Calculated properties

With r2SCAN, we obtain for CaY3Rh8 [R3m, #160] a CIELAB lightness L* of 83, an a* coordinate in CIELAB color space of 6, a color parameter b* of 3 and a chroma in the CIE L*a*b* colour space of 7.
With r2SCAN, we obtain for ScAgGaSn [Pmmm] a CIELAB lightness L* of 83, an a* coordinate in CIELAB color space of -3, a color parameter b* of 2 and a chroma in the CIE L*a*b* colour space of 3.